| Formula | Symmetry | Functional | Result |
|---|---|---|---|
| Sc₃RhPdGa₃Ge | P6̄ | r2SCAN meta-GGA | Ga 4s orbital occupancy per atom 1.2; normalized first moment of the occupied Ga 4s projected density of states about EF -6.69 eV; Ga 4p orbital occupancy per atom 2.3; normalized first moment of the occupied Ga 4p projected density of states about EF -3.09 eV; Ge 4s orbital occupancy per atom 1.3; normalized first moment of the occupied Ge 4s projected density of states about EF -8.88 eV |
| Y2PdIn3 | Pmm2 | r2SCAN meta-GGA | In 5p orbital occupancy per atom 2.3; normalized first moment of the occupied In 5p projected density of states about EF -2.64 eV |
| Cs₄AgAuAs₂ | C2/m | r2SCAN+rVV10 | As 4s orbital occupancy per atom 1.8; As 4s-band center vs. VBM (occupied states) -9.85 eV; As 4p orbital occupancy per atom 4.5; As 4p-band center vs. VBM (occupied states) -1.38 eV |
| Ca3Fe2Re2O12 | P1 | r2SCAN+U | Fe 3d orbital occupancy per atom 6.0; Fe 3d-band center vs. VBM (occupied states) -4.19 eV; Re 5d orbital occupancy per atom 3.9; Re 5d-band center vs. VBM (occupied states) -6.71 eV; O 2p orbital occupancy per atom 5.0; O 2p-band center vs. VBM (occupied states) -4.19 eV |
| MgMn2FeC | P4/mmm | r2SCAN meta-GGA | Mn 3d orbital occupancy per atom 5.7; normalized first moment of the occupied Mn 3d projected density of states about EF -2.69 eV; Fe 3d orbital occupancy per atom 6.7; normalized first moment of the occupied Fe 3d projected density of states about EF -2.53 eV; C 2p orbital occupancy per atom 3.7; normalized first moment of the occupied C 2p projected density of states about EF -4.71 eV |
| KCmSe₂ | R3̄m | r2SCAN+rVV10 | K 3p orbital occupancy per atom 6.0; K 3p-band center vs. VBM (occupied states) -13.11 eV; occupation number n_6d per Cm atom 1.8; occupation number n_5f per Cm atom 7.1; centre of the filled Cm 5f band with respect to the valence band maximum -2.42 eV; Se 4p orbital occupancy per atom 4.8 |
| RbCaZnI5 | C2/c | r2SCAN+rVV10 | Rb 4p orbital occupancy per atom 6.0; Rb 4p-band center vs. VBM (occupied states) -9.79 eV; Zn 3d orbital occupancy per atom 10; Zn 3d-band center vs. VBM (occupied states) -6.00 eV; I 5p orbital occupancy per atom 5.7; I 5p-band center vs. VBM (occupied states) -1.17 eV |
| Sr₂HfSnO₆ | Fm3̄m | r2SCAN meta-GGA | O 2p orbital occupancy per atom 5.1; O 2p-band center vs. VBM (occupied states) -1.90 eV |
| Ba₂CrHfO₆ | I4/mmm | r2SCAN+U | O 2p orbital occupancy per atom 5.1; O 2p-band center vs. VBM (occupied states) -2.29 eV |
| YMgZn | P6̄2m | r2SCAN meta-GGA | Y 4d orbital occupancy per atom 2.5; normalized first moment of the occupied Y 4d projected density of states about EF -1.38 eV; Zn 3d orbital occupancy per atom 9.9; normalized first moment of the occupied Zn 3d projected density of states about EF -7.16 eV |
| AuGaTe | P2₁/c | r2SCAN+rVV10 | Au 5d orbital occupancy per atom 9.6; Au 5d-band center vs. VBM (occupied states) -4.48 eV; Ga 4s orbital occupancy per atom 1.3; Ga 4s-band center vs. VBM (occupied states) -6.18 eV; Ga 4p orbital occupancy per atom 2.0; Te 5s orbital occupancy per atom 1.7 |
| BaCaFeF₇ | P2/c | r2SCAN+U | Ba 5p orbital occupancy per atom 6.0; Ba 5p-band center vs. VBM (occupied states) -9.03 eV; Fe 3d orbital occupancy per atom 5.5; Fe 3d-band center vs. VBM (occupied states) -5.01 eV; F 2p orbital occupancy per atom 5.8; F 2p-band center vs. VBM (occupied states) -2.01 eV |
| Fe2NiPd9 | P4/mmm | r2SCAN meta-GGA | Fe 3d orbital occupancy per atom 6.3; normalized first moment of the occupied Fe 3d projected density of states about EF -4.04 eV; Ni 3d orbital occupancy per atom 8.6; normalized first moment of the occupied Ni 3d projected density of states about EF -2.32 eV; Pd 4d orbital occupancy per atom 9.3; normalized first moment of the occupied Pd 4d projected density of states about EF -2.94 eV |
| Rb₃As (trirubidium arsenide) | P6₃/mmc | r2SCAN+rVV10 | Rb 4p orbital occupancy per atom 6.0; Rb 4p-band center vs. VBM (occupied states) -12.37 eV; As 4s orbital occupancy per atom 1.8; As 4s-band center vs. VBM (occupied states) -8.48 eV; As 4p orbital occupancy per atom 4.7; As 4p-band center vs. VBM (occupied states) -0.40 eV |
| TbPt₂Ge₂ | P4/nmm | r2SCAN meta-GGA | Tb 5d orbital occupancy per atom 2.1; normalized first moment of the occupied Tb 5d projected density of states about EF -2.83 eV; Pt 5d orbital occupancy per atom 9.0; normalized first moment of the occupied Pt 5d projected density of states about EF -4.17 eV; Ge 4s orbital occupancy per atom 1.4; normalized first moment of the occupied Ge 4s projected density of states about EF -9.63 eV |
| SrPdZnSn₂ | P4/nmm | r2SCAN meta-GGA | Pd 4d orbital occupancy per atom 9.4; normalized first moment of the occupied Pd 4d projected density of states about EF -3.38 eV; Zn 3d orbital occupancy per atom 10; normalized first moment of the occupied Zn 3d projected density of states about EF -7.52 eV; Sn 5s orbital occupancy per atom 1.6; normalized first moment of the occupied Sn 5s projected density of states about EF -7.49 eV |
| Ca₂InAlO₅ | Cmc2₁ | r2SCAN meta-GGA | O 2p orbital occupancy per atom 5.2; O 2p-band center vs. VBM (occupied states) -1.83 eV |
| C₁₉H₂₀O₄ | P1 | r2SCAN+rVV10 | C 2p orbital occupancy per atom 2.8; C 2p-band center vs. VBM (occupied states) -4.54 eV; H 1s orbital occupancy per atom 0.7; H 1s-band center vs. VBM (occupied states) -4.94 eV; O 2p orbital occupancy per atom 4.5; O 2p-band center vs. VBM (occupied states) -4.02 eV |
| Pb3SeS2 | C2/c | r2SCAN+rVV10 | Pb 6s orbital occupancy per atom 1.9; Pb 6s-band center vs. VBM (occupied states) -7.50 eV; Pb 6p orbital occupancy per atom 1.5; Se 4p orbital occupancy per atom 4.6; Se 4p-band center vs. VBM (occupied states) -2.56 eV; S 3p orbital occupancy per atom 4.7 |
| YCuZnSi₂ | I4̄m2 | r2SCAN meta-GGA | Si 3p orbital occupancy per atom 3.4; normalized first moment of the occupied Si 3p projected density of states about EF -4.30 eV |
| HfFe₆Ga₆ | Immm | r2SCAN meta-GGA | Ga 4p orbital occupancy per atom 2.4; normalized first moment of the occupied Ga 4p projected density of states about EF -3.68 eV |
| TlAgUSe₄ | P1̄ | r2SCAN+rVV10 | U 5f orbital occupancy per atom 2.9; normalized first moment of the occupied U 5f projected density of states about EF -0.95 eV; Se 4p orbital occupancy per atom 4.3; normalized first moment of the occupied Se 4p projected density of states about EF -2.72 eV |
| Na₂CeCdO₄ | P2/m | r2SCAN meta-GGA | Ce 5d orbital occupancy per atom 1.5; Ce 5d-band center vs. VBM (occupied states) -2.52 eV; Ce 4f orbital occupancy per atom 0.9; Ce 4f-band center vs. VBM (occupied states) -1.01 eV; Cd 4d orbital occupancy per atom 10; Cd 4d-band center vs. VBM (occupied states) -6.44 eV |
| TlGeBr₃ | Pnma | r2SCAN+rVV10 | Tl 6s orbital occupancy per atom 2.0; Tl 6s-band center vs. VBM (occupied states) -3.92 eV; Tl 6p orbital occupancy per atom 0.8; Ge 4s orbital occupancy per atom 2.0; Ge 4s-band center vs. VBM (occupied states) -6.10 eV; Ge 4p orbital occupancy per atom 1.6 |
| Ni2AuGa2 | P4/mbm | r2SCAN meta-GGA | Ga 4p orbital occupancy per atom 2.5; normalized first moment of the occupied Ga 4p projected density of states about EF -4.32 eV |
| C₂H₂F₃KO₄S | P2₁/c | r2SCAN+rVV10 | O 2p orbital occupancy per atom 4.8; O 2p-band center vs. VBM (occupied states) -2.65 eV; S 3p orbital occupancy per atom 1.3; S 3p-band center vs. VBM (occupied states) -5.71 eV; F 2p orbital occupancy per atom 5.3; F 2p-band center vs. VBM (occupied states) -5.07 eV |
| Yb2SnNbO6 | C2/m | r2SCAN meta-GGA | Yb 5d orbital occupancy per atom 1.1; normalized first moment of the occupied Yb 5d projected density of states about EF -5.29 eV; Yb 4f orbital occupancy per atom 13.4; normalized first moment of the occupied Yb 4f projected density of states about EF -1.08 eV; Sn 5s orbital occupancy per atom 1.6; normalized first moment of the occupied Sn 5s projected density of states about EF -5.57 eV |
| Y₃RhAl₃Sn₂ | P6̄2m | r2SCAN meta-GGA | Y 4d orbital occupancy per atom 2.1; normalized first moment of the occupied Y 4d projected density of states about EF -2.50 eV; Rh 4d orbital occupancy per atom 8.4; normalized first moment of the occupied Rh 4d projected density of states about EF -2.95 eV; Al 3p orbital occupancy per atom 2.2; normalized first moment of the occupied Al 3p projected density of states about EF -3.41 eV |
| Au₈In₂Sb | C2/m | r2SCAN meta-GGA | Au 5d orbital occupancy per atom 9.7; normalized first moment of the occupied Au 5d projected density of states about EF -4.45 eV; In 5s orbital occupancy per atom 1.4; normalized first moment of the occupied In 5s projected density of states about EF -5.87 eV; In 5p orbital occupancy per atom 2.3; normalized first moment of the occupied In 5p projected density of states about EF -3.84 eV |
| NiPd₅ | R32 | r2SCAN meta-GGA | Ni 3d orbital occupancy per atom 8.6; normalized first moment of the occupied Ni 3d projected density of states about EF -2.14 eV; Pd 4d orbital occupancy per atom 9.3; normalized first moment of the occupied Pd 4d projected density of states about EF -2.67 eV |
| Bi₂AuSe₂ | P2₁/m | r2SCAN+rVV10 | Bi 6s orbital occupancy per atom 1.9; normalized first moment of the occupied Bi 6s projected density of states about EF -10.89 eV; Bi 6p orbital occupancy per atom 2.6; Au 5d orbital occupancy per atom 9.7; normalized first moment of the occupied Au 5d projected density of states about EF -4.44 eV; Se 4p orbital occupancy per atom 4.6 |
| RbNaRuO4 | P21/m | r2SCAN meta-GGA | Rb 4p orbital occupancy per atom 6.0; Rb 4p-band center vs. VBM (occupied states) -10.42 eV; Ru 4d orbital occupancy per atom 5.5; Ru 4d-band center vs. VBM (occupied states) -5.72 eV; O 2p orbital occupancy per atom 4.8; O 2p-band center vs. VBM (occupied states) -3.71 eV |